Computed values

gas-phase dissociative ionization e⁻ + SiEt2Cl → SiEtCl⁺ + C2H5 + 2 e⁻ | ωB97M-V//ωB97X-D3(BJ) (remark: not checked against measurements) | thermodynamic threshold (T = 0 K): 10.48 eV
bare α-quartz SiO2(0001), closed by siloxane bridges, band of the symmetric C-H stretch of CH3 bonded to N (the higher in wavenumber of 2 such; one mode per cell) at the reacting site after the step Hf(NEtMe)4 → Hf(NEtMe)3* + NEtMe*, cell area 1.4 nm² | r2SCAN+rVV10 (remark: the product may have lower forms) | average interatomic distance in the bonds that stretch: 1.091 Å | Cartesian interatomic force constant along the bond: 30.4 eV/Å²
normal As-As bond close to the interface between Al2O3 and the As-terminated In0.5Ga0.5As(001) surface, 1.2 Å into the In0.5Ga0.5As from interface 1, the upper As-terminated (001) face of In0.5Ga0.5As against Al2O3, total charge +1, reaction: among the atoms of As-H-As, a step that breaks As-As and As-H and forms As-As, O-H and Al-O | r2SCAN (remark: one path at one site in one model; the products have a lower arrangement; not checked against measurements) | EFS − EIS: 2.08 eV
diamond-cubic Ge, Pt substitutional, 1e20 neutral defects per cm³ at 300 K, in the relaxation time approximation | r2SCAN + T-matrix and Boltzmann transport (remark: this method missed its lab check; rough, as its electronic state depends on the k-points) | frequency up to which the spectral thermal conductivity integrates to 50% of κ_lat: 2.7 THz | phonon MFP Λ at κ_cum/κL = 50%: 47 nm
gaseous CBr2, name: dibromomethylene | PBE0-D3(BJ)//ωB97X-D3(BJ) (remark: not checked against measurements) | E(neutral) − E(anion) with both at the neutral equilibrium geometry: 1.67 eV | EA_ad: 2.02 eV | vertical detachment energy (VDE) of the anion: 2.33 eV
gas-phase ion-pair formation e⁻ + SiMe3(acac) → SiMe3⁺ + acac⁻ + e⁻, acac: acetylacetonato | ωB97M-V//ωB97X-D3(BJ) (remark: not checked against measurements) | thermodynamic threshold (T = 0 K): 7.62 eV
gas-phase reaction NiCp2 + NH3 → NiCp(NH2) + CpH | ωB97M-V//PBE0-D3(BJ) (remark: not checked against measurements) | enthalpy of reaction at 298 K: 122.7 kJ mol⁻¹ | Gibbs free energy of reaction at 298 K and 1 bar: 107 kJ mol⁻¹ | Gibbs free energy of reaction at 500 K and 1 bar: 96 kJ mol⁻¹ | Gibbs free energy of reaction at 700 K and 1 bar: 85 kJ mol⁻¹
C/h-BN (one atom on a free-standing monolayer with a single B vacancy), landing-site geometry | HSE06-D3(BJ) on r2SCAN+rVV10 geometries | total magnetic moment: 1 μB | calculated Γ-point band gap (71-atom sheet supercell): 2.30 eV
polar orthorhombic HfO2 doped with 25% Zr (cation-site basis), dopant-ordered by filling adjacent cation planes perpendicular to the Pca2_1 c axis in turn, zero stress, Hf24Zr8O64 supercell, single domain, axis 1 ∥ long axis, axis 3 ∥ P (fluorite reference) | r2SCAN (remark: not checked against measurements) | piezoelectric coefficient e33: -1.32 C/m² | piezoelectric coefficient e31: -1.84 C/m² | piezoelectric coefficient e32: -1.54 C/m² | piezoelectric coefficient e15: -0.29 C/m² | piezoelectric coefficient e24: 0.66 C/m²
NiCl2(10-14), reaction Ni* + 2 Cl* + THF(g) → Ni vacancy + NiCl2(THF)(g) at a top Ni atom (originally bonded to 5 Cl), 1.44 nm² surface cell | HSE06-D3(BJ)//r2SCAN+rVV10 (remark: not checked against measurements) | ΔE_overall per atom removed: 2.29 eV
gaseous C2F5CN, name: pentafluoropropionitrile | ωB97X-D3(BJ) | C-F bond length (min.): 1.328 Å | longest C–F bond length: 1.345 Å | minimum bond length d_min(C–C): 1.483 Å | longest C–C bond distance: 1.556 Å | carbon–nitrogen bond length: 1.146 Å
wurtzite AlN, K-for-Al substitution, q = -2 | HSE06 | radial distance R of the 3 nearest N atoms from K: 2.32 Å | k_stretch(K–N) for the 3 nearest N atoms: 7.4 eV/Å² | interatomic distance r(K–N) to the 4th closest N atom: 2.38 Å | bond-stretching force constant k between K and its 4th closest N atom: 6.3 eV/Å²